DFT results

Within rev-vdW-DF2, a 4-atom Ru cluster on α-cristobalite SiO2(101) with 4.9 NH2 per nm² (lowest form found, unreacted with the surface) (remark: the same calculation in r2SCAN+rVV10 missed its lab check; may include a change of the surface itself; an atom lies within the surface; includes the cost of raising sunken adatoms to the surface; the surface is metastable, as it has a lower form; the flat form isn't level) is found to have a cluster binding energy per atom vs. separated adatoms on the surface (positive = bound) of 1.35 eV.
Within r2SCAN+rVV10, Sb_5/h-BN monolayer (lowest form found, unreacted with the surface) (remark: this method missed its lab check) is found to have a cluster binding energy per atom vs. separated adatoms on the surface (positive = bound) of 2.07 eV, a ΔE for detaching one adatom to infinite separation on the surface of 1.45 eV, an E<sub>bind</sub> per atom, free-atom reference (positive = stable) of 2.23 eV and a fragmentation energy, N → 3 + 2 atoms, both fragments adsorbed of 2.34 eV.
Within r2SCAN+rVV10, adsorbed Ag cluster of size n = 6 on Ir(111) (lowest form found, unreacted with the surface) (remark: this method missed its lab check) is found to have a cluster binding energy per atom vs. separated adatoms on the surface (positive = bound) of 0.18 eV, a ΔE for detaching one adatom to infinite separation on the surface of 0.27 eV, a ΔE per atom relative to bulk metal of 0.03 eV, an E<sub>bind</sub> per atom, free-atom reference (positive = stable) of 3.14 eV, a fragmentation energy, N → 4 + 2 atoms, both fragments adsorbed of 0.44 eV and a fragmentation energy, N → 3 + 3 atoms, both fragments adsorbed of 0.39 eV.
adsorbed In cluster of size n = 5 on Ta(110) (lowest form found, unreacted with the surface) was studied in RPBE (remark: the same calculation in r2SCAN+rVV10 missed its lab check), where its cluster binding energy per atom vs. separated adatoms on the surface (positive = bound) equals 0.16 eV, its ΔE for detaching one adatom to infinite separation on the surface equals 0.28 eV, its E<sub>bind</sub> per atom, free-atom reference (positive = stable) equals 2.57 eV and its fragmentation energy, N → 3 + 2 atoms, both fragments adsorbed equals 0.33 eV.
a 6-atom Sb cluster on Si(111), with one CH3 on each top Si atom (lowest form found, unreacted with the surface) was studied in r2SCAN+rVV10 (remark: this method missed its lab check), where its cluster binding energy per atom vs. separated adatoms on the surface (positive = bound) equals 2.17 eV, its ΔE for detaching one adatom to infinite separation on the surface equals 2.68 eV, its E<sub>bind</sub> per atom, free-atom reference (positive = stable) equals 2.32 eV, its fragmentation energy, N → 4 + 2 atoms, both fragments adsorbed equals 1.36 eV and its fragmentation energy, N → 3 + 3 atoms, both fragments adsorbed equals 2.75 eV.
adsorbed Ag cluster of size n = 6 on W(110) (lowest form found, unreacted with the surface) was studied in r2SCAN+rVV10 (remark: this method missed its lab check), where its cluster binding energy per atom vs. separated adatoms on the surface (positive = bound) equals 0.13 eV, its ΔE for detaching one adatom to infinite separation on the surface equals 0.20 eV, its ΔE per atom relative to bulk metal equals -0.13 eV, its E<sub>bind</sub> per atom, free-atom reference (positive = stable) equals 3.30 eV, its fragmentation energy, N → 4 + 2 atoms, both fragments adsorbed equals 0.29 eV and its fragmentation energy, N → 3 + 3 atoms, both fragments adsorbed equals 0.32 eV.
Al_4 supported on non-terminated Ge(100) with a p(2×2) buckled-dimer structure (lowest form found, unreacted with the surface) was studied in PBEsol (remark: the same calculation in r2SCAN+rVV10 missed its lab check), where its cluster binding energy per atom vs. separated adatoms on the surface (positive = bound) equals 0.52 eV, its ΔE per atom relative to bulk metal equals 0.29 eV, its E<sub>bind</sub> per atom, free-atom reference (positive = stable) equals 3.52 eV and its fragmentation energy, N → 2 + 2 atoms, both fragments adsorbed equals -0.29 eV.
a 5-atom Ni cluster on bare α-Al2O3(0001) (lowest form found, unreacted with the surface) was studied in PBEsol (remark: the same calculation in r2SCAN+rVV10 missed its lab check; the flat form isn't level), where its cluster binding energy per atom vs. separated adatoms on the surface (positive = bound) equals 1.69 eV, its ΔE for detaching one adatom to infinite separation on the surface equals 2.16 eV, its ΔE per atom relative to bulk metal equals 1.79 eV, its E<sub>bind</sub> per atom, free-atom reference (positive = stable) equals 3.67 eV and its fragmentation energy, N → 3 + 2 atoms, both fragments adsorbed equals 2.42 eV.
a 2-atom Rh cluster on the bare GaN(10-10) surface (lowest form found, unreacted with the surface) was studied in PBEsol (remark: the same calculation in r2SCAN+rVV10 missed its lab check), where its cluster binding energy per atom vs. separated adatoms on the surface (positive = bound) equals 0.76 eV, its ΔE for detaching one adatom to infinite separation on the surface equals 1.53 eV, its ΔE per atom relative to bulk metal equals 2.15 eV and its E<sub>bind</sub> per atom, free-atom reference (positive = stable) equals 4.52 eV.
Mo_2/ML-MoSe<sub>2</sub> (ML = monolayer) (lowest form found, unreacted with the surface) was studied in HSE06+D3(BJ)//r2SCAN+rVV10 (remark: the same calculation in r2SCAN+rVV10 missed its lab check; rests on an intact structure that is metastable against reacting with the surface), where its cluster binding energy per atom vs. separated adatoms on the surface (positive = bound) equals 0.86 eV, its ΔE for detaching one adatom to infinite separation on the surface equals 1.72 eV and its E<sub>bind</sub> per atom, free-atom reference (positive = stable) equals 2.11 eV.
Ta_6/ML-WS<sub>2</sub> (ML = monolayer) (lowest form found, unreacted with the surface) was studied in r2SCAN+rVV10 (remark: this method missed its lab check; rests on an intact structure that is metastable against reacting with the surface; the program warned about an electronic state), where its cluster binding energy per atom vs. separated adatoms on the surface (positive = bound) equals 3.23 eV, its ΔE for detaching one adatom to infinite separation on the surface equals 4.82 eV, its ΔE per atom relative to bulk metal equals 2.73 eV, its E<sub>bind</sub> per atom, free-atom reference (positive = stable) equals 5.58 eV and its fragmentation energy, N → 3 + 3 atoms, both fragments adsorbed equals 5.21 eV.
Ni6 cluster adsorbed on the bare WC(0001) surface with W termination (lowest form found, unreacted with the surface) was studied in RPBE (remark: the same calculation in r2SCAN+rVV10 missed its lab check; a larger cell may hold a lower, longer shape), where its cluster binding energy per atom vs. separated adatoms on the surface (positive = bound) equals 0.19 eV, its ΔE for detaching one adatom to infinite separation on the surface equals 0.34 eV, its ΔE per atom relative to bulk metal equals -0.17 eV, its E<sub>bind</sub> per atom, free-atom reference (positive = stable) equals 4.30 eV, its fragmentation energy, N → 4 + 2 atoms, both fragments adsorbed equals 0.58 eV and its fragmentation energy, N → 3 + 3 atoms, both fragments adsorbed equals 0.45 eV.
Within RPBE, a 5-atom Ag cluster on Ru(0001) (lowest form found, unreacted with the surface) (remark: the same calculation in r2SCAN+rVV10 missed its lab check) is found to have a cluster binding energy per atom vs. separated adatoms on the surface (positive = bound) of 0.05 eV, a ΔE for detaching one adatom to infinite separation on the surface of 0.09 eV, a ΔE per atom relative to bulk metal of -0.17 eV, an E<sub>bind</sub> per atom, free-atom reference (positive = stable) of 2.19 eV and a fragmentation energy, N → 3 + 2 atoms, both fragments adsorbed of 0.11 eV.
Within rev-vdW-DF2, a 5-atom Ni cluster on the bare MgO(100) surface (lowest form found, unreacted with the surface) (remark: the same calculation in r2SCAN+rVV10 missed its lab check) is found to have a cluster binding energy per atom vs. separated adatoms on the surface (positive = bound) of 1.30 eV, a ΔE for detaching one adatom to infinite separation on the surface of 2.29 eV, a ΔE per atom relative to bulk metal of 1.77 eV and a fragmentation energy, N → 3 + 2 atoms, both fragments adsorbed of 2.53 eV.
Within r2SCAN+rVV10, a 6-atom Mo cluster on Ti(0001) (lowest form found, unreacted with the surface) (remark: this method missed its lab check; rests on an intact structure that is metastable against reacting with the surface; the slab's magnetism may be an artefact) is found to have a cluster binding energy per atom vs. separated adatoms on the surface (positive = bound) of 0.85 eV, a ΔE for detaching one adatom to infinite separation on the surface of 1.18 eV, a ΔE per atom relative to bulk metal of 1.08 eV, an E<sub>bind</sub> per atom, free-atom reference (positive = stable) of 4.91 eV, a fragmentation energy, N → 4 + 2 atoms, both fragments adsorbed of 1.20 eV and a fragmentation energy, N → 3 + 3 atoms, both fragments adsorbed of 1.34 eV.
a 5-atom Pt cluster on the bare AlN(10-10) surface (lowest form found, unreacted with the surface) was studied in PBEsol (remark: the same calculation in r2SCAN+rVV10 missed its lab check; a larger cell may hold a lower, longer shape), where its cluster binding energy per atom vs. separated adatoms on the surface (positive = bound) equals 0.86 eV, its ΔE for detaching one adatom to infinite separation on the surface equals 1.16 eV, its ΔE per atom relative to bulk metal equals 1.09 eV and its fragmentation energy, N → 3 + 2 atoms, both fragments adsorbed equals 2.02 eV.
a 5-atom Ti cluster on bare TiN(100) (lowest form found, unreacted with the surface) was studied in PBEsol (remark: the same calculation in r2SCAN+rVV10 missed its lab check), where its cluster binding energy per atom vs. separated adatoms on the surface (positive = bound) equals 1.42 eV, its ΔE for detaching one adatom to infinite separation on the surface equals 1.30 eV, its ΔE per atom relative to bulk metal equals 0.95 eV, its E<sub>bind</sub> per atom, free-atom reference (positive = stable) equals 4.87 eV and its fragmentation energy, N → 3 + 2 atoms, both fragments adsorbed equals 2.40 eV.
Within RPBE, a 5-atom Ta cluster on bare TaC(100) (lowest form found, unreacted with the surface) (remark: the same calculation in r2SCAN+rVV10 missed its lab check) is found to have a cluster binding energy per atom vs. separated adatoms on the surface (positive = bound) of 1.65 eV, a ΔE for detaching one adatom to infinite separation on the surface of 1.40 eV, a ΔE per atom relative to bulk metal of 1.34 eV and an E<sub>bind</sub> per atom, free-atom reference (positive = stable) of 6.14 eV.
Ru5 cluster adsorbed on the bare theta-TaN(0001) surface with Ta termination (lowest form found, unreacted with the surface) was studied in RPBE (remark: the same calculation in r2SCAN+rVV10 missed its lab check; a larger cell may hold a lower, longer shape), where its cluster binding energy per atom vs. separated adatoms on the surface (positive = bound) equals -0.37 eV, its ΔE for detaching one adatom to infinite separation on the surface equals -0.42 eV, its ΔE per atom relative to bulk metal equals -0.18 eV, its E<sub>bind</sub> per atom, free-atom reference (positive = stable) equals 6.16 eV and its fragmentation energy, N → 3 + 2 atoms, both fragments adsorbed equals -0.47 eV.
Within r2SCAN+rVV10, Fe_3 on clean monoclinic HfO<sub>2</sub>(-111) (lowest form found, unreacted with the surface) (remark: this method missed its lab check; rests on an intact structure that is metastable against reacting with the surface) is found to have a cluster binding energy per atom vs. separated adatoms on the surface (positive = bound) of 0.81 eV and a ΔE for detaching one adatom to infinite separation on the surface of 1.39 eV.
Within RPBE, adsorbed Co cluster of size n = 6 on Ag(111) (lowest form found, unreacted with the surface) (remark: the same calculation in r2SCAN+rVV10 missed its lab check) is found to have a cluster binding energy per atom vs. separated adatoms on the surface (positive = bound) of 1.02 eV, a ΔE for detaching one adatom to infinite separation on the surface of 1.28 eV, a ΔE per atom relative to bulk metal of 1.45 eV, an E<sub>bind</sub> per atom, free-atom reference (positive = stable) of 2.90 eV, a fragmentation energy, N → 4 + 2 atoms, both fragments adsorbed of 2.21 eV and a fragmentation energy, N → 3 + 3 atoms, both fragments adsorbed of 2.32 eV.
adsorbed Al cluster of size n = 5 on Cu(100) (lowest form found, unreacted with the surface) was studied in r2SCAN+rVV10 (remark: this method missed its lab check; a larger cell may hold a lower, longer shape), where its cluster binding energy per atom vs. separated adatoms on the surface (positive = bound) equals 0.22 eV, its ΔE for detaching one adatom to infinite separation on the surface equals 0.17 eV, its ΔE per atom relative to bulk metal equals -0.27 eV, its E<sub>bind</sub> per atom, free-atom reference (positive = stable) equals 4.00 eV and its fragmentation energy, N → 3 + 2 atoms, both fragments adsorbed equals 0.54 eV.
Within HSE06+D3(BJ)//r2SCAN+rVV10, Fe_6/ML-MoS<sub>2</sub> (ML = monolayer) (lowest form found, unreacted with the surface) (remark: the same calculation in r2SCAN+rVV10 missed its lab check; the program warned about an electronic state; its magnetic state differs between methods; the flat form isn't level) is found to have a cluster binding energy per atom vs. separated adatoms on the surface (positive = bound) of 0.86 eV and an E<sub>bind</sub> per atom, free-atom reference (positive = stable) of 2.05 eV.
Within r2SCAN+rVV10, a 3-atom Rh cluster on bare Si0.5Ge0.5(100), with buckled dimers (p(2×2)) (lowest form found, including any reaction with the surface) (remark: this method missed its lab check; an atom lies within the surface; may include a change of the surface itself; it reacts with the surface, and a lower structure may well be missing) is found to have a cluster binding energy per atom vs. separated adatoms on the surface (positive = bound) of 0.70 eV.
adsorbed W cluster of size n = 5 on Mo(110) (lowest form found, unreacted with the surface) was studied in PBEsol (remark: the same calculation in r2SCAN+rVV10 missed its lab check), where its cluster binding energy per atom vs. separated adatoms on the surface (positive = bound) equals 0.61 eV, its ΔE for detaching one adatom to infinite separation on the surface equals 0.61 eV, its ΔE per atom relative to bulk metal equals 1.19 eV, its E<sub>bind</sub> per atom, free-atom reference (positive = stable) equals 7.96 eV and its fragmentation energy, N → 3 + 2 atoms, both fragments adsorbed equals 1.28 eV.
Mg_2/ML-WSe<sub>2</sub> (ML = monolayer) (lowest form found, unreacted with the surface) was studied in r2SCAN+rVV10 (remark: this method missed its lab check), where its cluster binding energy per atom vs. separated adatoms on the surface (positive = bound) equals 0.18 eV, its ΔE for detaching one adatom to infinite separation on the surface equals 0.37 eV, its ΔE per atom relative to bulk metal equals 1.37 eV and its E<sub>bind</sub> per atom, free-atom reference (positive = stable) equals 0.44 eV.
Within PBEsol, a 6-atom Ti cluster on bare ZrN(100) (lowest form found, unreacted with the surface) (remark: the same calculation in r2SCAN+rVV10 missed its lab check; the program warned about an electronic state; its magnetic state differs between methods) is found to have a cluster binding energy per atom vs. separated adatoms on the surface (positive = bound) of 1.21 eV, a ΔE for detaching one adatom to infinite separation on the surface of 1.64 eV, a ΔE per atom relative to bulk metal of 0.76 eV, an E<sub>bind</sub> per atom, free-atom reference (positive = stable) of 5.07 eV, a fragmentation energy, N → 4 + 2 atoms, both fragments adsorbed of 1.39 eV and a fragmentation energy, N → 3 + 3 atoms, both fragments adsorbed of 2.61 eV.